Simulation summary

## trigonal ZrTi₂N₃ (P3̄m1)
DFT-r2SCAN results
a-axis lattice constant: 3.087 Å
unit cell dimension c: 7.548 Å
ρ: 6.105 g cm⁻³
average nearest-neighbour interatomic distance: 2.164 Å
min. internuclear distance: 2.145 Å

## rhombohedral ordered Sn₀.₂₅Si₀.₂₅Ge₀.₅ (R3m), substitutional Bi impurity at the Sn site, +3% biaxial strain in the (0001) plane (cubic {111}), 1 in 7 substituted
DFT (LDA) results
remark: doubtful: it includes the strain energy of another functional's geometry
ΔE_sub: 0.65 eV

## orthorhombic CoPtAl₂(010) slab (Pmc2₁), film thickness 10.3 Å
DFT-PBE results
density of electronic states g(E) within roughly 0.2 eV on either side of the Fermi level: 0.767 states/eV per atom

## trigonal Ta₆CN₂ (P312)
DFT-PBEsol results
average volume per atom: 13.3 Å³/atom

## tetragonal Cu₂CdTiS₄(100) slab (I4̄2m), film thickness 13.6 Å
DFT-PBE results
calculated VBM–CBM gap: 0.57 eV

## stannite-type CuZn₂GaS₄, substitutional Si impurity at the Ga site, 1 out of 4
PET-OMat-S (machine-learned potential) results
ΔE_sub: 1.26 eV

## tetragonal ordered Hf₀.₅Zr₀.₅O₂ (I4₁/a)
vdW-DF-C09 results
calculated VBM–CBM gap: 4.21 eV

## Ba2CaTa3O9 (P-3m1)
DFT-PBEsol results
ρ: 8.335 g cm⁻³
average nearest-neighbour interatomic distance: 2.188 Å
a-axis lattice constant: 5.737 Å
unit cell dimension c: 7.002 Å
average bond length from Ba to its 12 closest atoms: 2.875 Å
average bond length from Ca to its 12 closest atoms: 2.844 Å